Calculated properties

TiSTe [R-3m]; HSE06+D3(BJ); bulk modulus B0 43 GPa
Y2IrSi [Amm2], +1% uniaxial strain along [001]; PET-OMat-S (machine-learned potential); volume per atom 22 Å³ per atom
Ni4Zn3Al [I4/mmm], at 7.5 GPa; DFT (r2SCAN); theoretical VBM–CBM gap 0.0 eV
strontium carbonate [R3m], +1.5% uniaxial strain along [0001], other dimensions held; DFT (LDA); theoretical VBM–CBM gap 4.3 eV
LiCeS2 [R-3m]; DFT (r2SCAN); magnetic moment 0.2 μB per atom
In3Al2P4Sb [Imm2]; HISS+SOC; volume per atom 25 Å³ per atom
Pb4CGe3 [P-4m2], +1.5% biaxial strain in the (001) plane; MACE-MPA-0 (machine-learned potential); volume per atom 28 Å³ per atom
M'-lutetium tantalate [P2/c]; PET-OMAD-S (machine-learned potential) (remark: doubtful: this method may have relaxed the cell to another structure than the given one); modulus of rigidity (Hill average) 54.40 GPa; Young's modulus (Voigt–Reuss–Hill average) 142.2 GPa; max. Γ phonon freq. (computed cell) 760.0 cm^-1
KLiZnTe2 [P3m1]; DFT-PBEsol (remark: without LO-TO splitting); highest-frequency Γ mode without LO–TO splitting 339 cm^-1
Y2ScInN4 [Cmmm]; v2-sregTM; conduction-band effective mass 0.29 m_e
AlB3As4 [R3m], at 10 GPa; hybrid DFT (HSE06); volume per atom 15 Å³ per atom
LiScSTe [Cc]; DFT-PBEsol; bulk modulus B0 31 GPa